| Crystal | Symmetry | Functional | Result | measured |
|---|---|---|---|---|
| O3SrZr | Cmcm | DFT-HSE06 | calculated smallest valence-to-conduction band separation at the same k-point 5.10 eV; calculated band gap in the presence of spin-orbit coupling 5.09 eV | - |
| TlGe3SbTe5 | Cm | DFT-HSE06 | calculated smallest valence-to-conduction band separation at the same k-point 0.45 eV; calculated band gap in the presence of spin-orbit coupling 0.14 eV | - |
| Zn2SnGeN4 | Pmn21 | DFT-HSE06 | calculated smallest valence-to-conduction band separation at the same k-point 1.92 eV | - |
| zinc-blende MgSe | - | r2SCAN+rVV10 | calculated smallest valence-to-conduction band separation at the same k-point 3.30 eV | band gap 4.05 eV (zinc blende, 300 K) |